First-principles data

According to LAK on r²SCAN geometries, V-substituted InGaZnO4 (R3m, 11.1% of the Ga sublattice, 1.4×10²¹ cm⁻³) (crystal with Ga and Zn in separate layers, periodic array of neutral dopants, at the undoped r2SCAN lattice, site symmetry m, no spin-orbit coupling) (remark: not checked against measurements; another form is close in energy, and other methods may prefer it) has a mean energy of the majority-spin V d level in the conduction band relative to the VBM of 3.55 eV, a majority-spin conduction-band V d level, bottom relative to E_VBM of 3.36 eV, a top of the V d level in the majority-spin channel of the conduction band above the valence band maximum of 3.62 eV, an occupation of the majority-spin V d level in the conduction band of 0.0 % and a V character of the majority spin V d-derived conduction-band level of 77 %.